{"formula": "MoPt2-type VPt2", "sg": "Immm", "case": "(0 0 1) surface, 16.8 Å thick film", "xc": "DFT-PBE", "work function [eV]": 5.21}